1. Ti$_4$C$_3$Te (space group P6$_3$/mmc): a learned potential, on a structure that the potential relaxed and DFT didn't volume by a learned potential, on a structure that it relaxed and DFT didn't 12.32 Å³ per atom, formation energy by a learned potential, on a structure that it relaxed and DFT didn't -0.810 eV per atom, energy above rivals by a learned potential, on a structure that it relaxed and DFT didn't 81 meV per atom
2. YSeCl (space group Pca2$_1$): a learned potential, on a structure that the potential relaxed and DFT didn't volume by a learned potential, on a structure that it relaxed and DFT didn't 25.55 Å³ per atom, formation energy by a learned potential, on a structure that it relaxed and DFT didn't -2.336 eV per atom, energy above rivals by a learned potential, on a structure that it relaxed and DFT didn't 59 meV per atom